Calculations on gaseous CaH2 (name: calcium dihydride) with CCSD(T)//ωB97X-D3(BJ) (remark: not checked against measurements) yield a vertical ionization energy of 8.19 eV, an IE_ad (rearranged cation structure) of 5.89 eV, a vertical EA of 0.12 eV, an adiabatic EA of 0.58 eV and an anion vertical detachment energy of 0.76 eV.
Calculations on an N vacancy near the interface of h-BN on monolayer MoS2 (5.1 Å into the h-BN from interface 2, at a site bonded to 3 B) with HISS (remark: one site in one model; shallow levels aren't counted) yield a stable charge state q for all Fermi levels in the gap of the MoS2 monolayer of 1 e.
Calculations on the Fe_{i} defect in monoclinic hafnium dioxide [#14] (charge 0, spin 1, about C1 symmetry, nucleus: O with 4 Hf at 2.16 to 2.32 Å and 1 Fe at 2.41 Å, 2.41 Å from the atom with the most spin) with HSE06 yield a smallest-magnitude principal value of the ¹⁷O hyperfine tensor of -11.7 MHz, a principal component of A(¹⁷O) with the second-largest magnitude of -12.0 MHz, a largest-magnitude principal value of the ¹⁷O hyperfine tensor of -21.4 MHz and a core-polarization contribution to the ¹⁷O isotropic hyperfine coupling constant of 2.11 MHz.
With HSE06, we obtain for B-doped polar orthorhombic ZrO2 (Pca2₁) with B on 6.25% of cation sites and charge-compensating vacancies on 1.56% of O sites (no applied stress, one SQS realization with cell contents Zr30B2O63) a ⟨ε^S⟩, static relative permittivity of 23.3, a κ along the long axis a (static, fixed strain) of 20.2, a constant-strain static dielectric constant, b-axis component of 23.9 and a κ along the polar axis c (static, fixed strain) of 25.8.